Simulation summary

Within HISS, the (110) surface of Ni3In4 (C2/m) (3.9 Å film) is found to have a work function φ of 3.74 eV.
Within LDA, the (001) surface of CoSe2 (Fd-3m) (7.2 Å film) is found to have a work function φ of 5.11 eV.
The (110) face of Cu2Ni3Co (P4mm, no. 99) (7.0-Å-thick slab) was studied in r2SCAN+rVV10, where its work function φ equals 4.70 eV.
Within r2SCAN, the (001) surface of Ti2NbPd8 (C2/m) (18.0 Å film) is found to have a work function φ of 4.01 eV.
The (110) face of Al8Ru (I4/mmm, no. 139) (11.9-Å-thick slab) was studied in PBEsol, where its work function φ equals 4.59 eV.
A film, in (110) orientation, of AlMoTi2 (approx. thickness 14 Å, Ta instead of the outermost Ti) was studied in LDA+SOC, where its work function φ equals 5.10 eV.
The (10-11) face of Ga8Pt6Ge (R-3, no. 148) (11.8-Å-thick slab) was studied in BEEF-vdW, where its work function φ equals 4.80 eV.
Within PBEsol, the (110) face of Rh5V4 (I4/mmm, no. 139) (11.3-Å-thick slab) is found to have a work function φ of 4.74 eV.
The (100) face of NbTiGe (P4/nmm, no. 129) (10.8-Å-thick slab) was studied in HISS, where its work function φ equals 3.96 eV.
Within N12, the (001) face of AgPd4 (Immm, no. 71) (20.8-Å-thick slab) is found to have a work function φ of 4.69 eV.
A freestanding sheet of CrSb3S8 (R-3m, no. 166) (2 monolayers) was studied in HSE03 (remark: doubtful: this k-mesh is coarse for a metal), where its work function φ equals 5.53 eV.
Within r2SCAN, a film, in (0001) orientation, of AgPd2Sc4 (~15 Å thick, indexed on the ordered crystal's axes, outermost Sc replaced by Lu) is found to have a work function φ of 2.60 eV.
The (110) face of Zn3FeSc4 (P4/mmm, no. 123) (9.1-Å-thick slab) was studied in PBEsol, where its work function φ equals 3.78 eV.
The (010) face of Zn6Pd5 (C2/m, no. 12) (12.8-Å-thick slab) was studied in PBEsol, where its work function φ equals 4.62 eV.
Within BEEF-vdW, a film, in (11-20) orientation, of ZnAgHf (approx. thickness 9 Å, In instead of the outermost Ag) is found to have a work function φ of 4.48 eV.
The (110) face of Ru5Zr4Y (P4/mmm, no. 123) (4.6-Å-thick slab) was studied in BEEF-vdW, where its work function φ equals 4.08 eV.
Within r2SCAN, the (001) face of Ga2Y4N (I4/mmm, no. 139) (7.4-Å-thick slab) is found to have a work function φ of 2.83 eV.
The (110) face of Ta2TiC2 (C2/c, no. 15) (17.7-Å-thick slab) was studied in vdW-DF2, where its work function φ equals 4.22 eV.
Within r2SCAN, the (110) surface of V3Mo2Pd (P4/mmm) (8.7 Å film) is found to have a work function φ of 4.64 eV.
The Bi_Te defect (next to 2 Hf and 1 Zr) in a sheet of ordered Hf0.5Zr0.5STe (Bi doping level: 8.33%) was studied in HSE06 (remark: doubtful), where its work function φ equals 5.17 eV.
Within optB88-vdW, the (10-10) face of Rh5Cr (P-62m, no. 189) (12.0-Å-thick slab) is found to have a work function φ of 4.46 eV.
Within r2SCAN, the (110) face of SnAg (I4/m, no. 87) (15.0-Å-thick slab) is found to have a work function φ of 4.29 eV.
Within OFR2, the (110) face of Al5Ti4 (I4/mmm, no. 139) (12.2-Å-thick slab) is found to have a work function φ of 4.36 eV.
Within HSE06+D3(BJ), a freestanding sheet of 1T-TaTe2 (P-3m1, no. 164) (1-layer) is found to have a work function φ of 4.47 eV.
The (100) face of Pb2Lu (I4/mmm, no. 139) (11.5-Å-thick slab) was studied in r2SCAN+SOC, where its work function φ equals 3.57 eV.
Within SG4, a sheet of TaMo4S10 (Cm) (2 layers) is found to have a work function φ of 5.69 eV.
A film, in (100) orientation, of Ti2HfO (≈9-Å-thick layer, indices in the ordered crystal's lattice basis) was studied in PBEsol, where its work function φ equals 4.01 eV.
Within HSE06, a film, in (010) orientation, of In5Rh2Ba (~8 Å thick, indexed on the ordered crystal's axes, outermost In replaced by Mg) is found to have a work function φ of 3.23 eV.
The (110) face of InZr3C (C2/m, no. 12) (8.4-Å-thick slab) was studied in HSE06, where its work function φ equals 3.34 eV.
Within r2SCAN, the (001) face of ordered W0.6Mo0.4Ge0.4Si1.6 (C2/m, no. 12) (11.4-Å-thick slab) is found to have a work function φ of 4.19 eV.
The (110) surface of NbCoCuIn (F-43m) (4.3 Å film) was studied in SCAN+rVV10, where its work function φ equals 4.57 eV.
The (100) face of Ag2SrGeSi (I4mm, no. 107) (4.4-Å-thick slab) was studied in HISS, where its work function φ equals 3.31 eV.